1. KZnP [P63/mmc], (11-20) surface, 6.1 Å film: PBEsol ionization potential 4.0 eV
2. YSeO₃F [No. 11], (010)-oriented surface, 14.0 Å film: r²SCAN+D3(BJ)-ATM ionization potential 6.9 eV